Simulation summary

Q: What does PBEsol give for a neutral antimony monovacancy in AuBi₂Sb (#166) (28-atom host supercell, chemical potentials taken from the elemental phases)?
A: The formation energy is 0.58 eV.

Task: estimate the r2SCAN+rVV10 result for Ca5Pd2Ge (Fmmm).
Answer: density of electronic states g(E) within roughly 0.4 eV on either side of the Fermi level 0.497 states/eV per atom

Q: What does HLE16 give for the (010) surface of Ga5P2Sb3 (Imm2) (10.3 Å film)?
A: The electron affinity is 4.93 eV.

Q: What does HSE06 give for Al₇P₂As₃Sb₂ (#160)?
A: The theoretical maximum gap around the Fermi energy is 0.928 eV and the theoretical energy gap between occupied and unoccupied states is 0.928 eV.

Q: What does r2SCAN give for Sr₂MgS₃(10-10) surface (#164) (3.5 Å thick layer)?
A: The IP is 3.73 eV.

Task: estimate the PBEsol result for a neutral interstitial nitrogen atom in Sr₃Cr₂O₈ (#166) (26-atom simulation cell) (remark: doubtful: differences from other cells or methods may come from unequal k-meshes, smearings or other settings).
Answer: maximum spin magnetic moment on a single atom 0.387 Bohr magnetons

Task: estimate the BLYP result for β-platinum(IV) oxide(110) surface (9.5 Å thick layer) (remark: doubtful: it includes the strain energy of another functional's geometry).
Answer: surface formation energy 0.98 J/m^2

Q: What does PBEsol+D3(BJ) give for a bismuth substitutional on phosphorus in cadmium tin diphosphide chalcopyrite (substitution level 1/16) (remark: doubtful: it includes the strain energy of another functional's geometry)?
A: The substitution energy is 0.87 eV.